{"compound": "platinum telluride (PtTe2)", "space_group": "P-3m1, no. 164", "system": "ε_biax = +2% in the (0001) plane", "method": "GGA-PBEsol", "density of states N(E) averaged over approximately E_F ± 0.2 eV [states/eV per atom]": 0.429, "⟨v_F⟩ [10⁵ m/s]": 5.399, "strain-induced change in total energy [meV per atom]": 9.522, "mean biaxial stress (tension positive) [GPa]": 3.207}
{"compound": "titanium gallium bromide (TiGaBr6)", "space_group": "R-3, no. 148", "method": "r²SCAN", "density of states N(E) averaged over approximately E_F ± 0.2 eV [states/eV per atom]": 0.299, "Hill shear modulus [GPa]": 21.12, "VRH Young's modulus [GPa]": 50.16, "C11 [GPa]": 47.88, "C12 [GPa]": 7.59, "C13 [GPa]": 17.65}
{"compound": "intermetallic Cu4In2Sn", "space_group": "R-3m, no. 166", "method": "vdW-DF-cx", "remark": "doubtful", "density of states N(E) averaged over approximately E_F ± 0.2 eV [states/eV per atom]": 0.256}
{"compound": "intermetallic NiRu3Co2", "space_group": "Amm2, no. 38", "system": "ε_biax = +4.5% in the (100) plane", "method": "GGA-PBEsol", "density of states N(E) averaged over approximately E_F ± 0.2 eV [states/eV per atom]": 1.317, "spin polarization ratio near the Fermi energy [%]": -8.70, "maximum spin magnetic moment on a single atom [Bohr magnetons]": 1.284, "strain-induced change in total energy [meV per atom]": 69.16, "mean biaxial stress (tension positive) [GPa]": 18.65}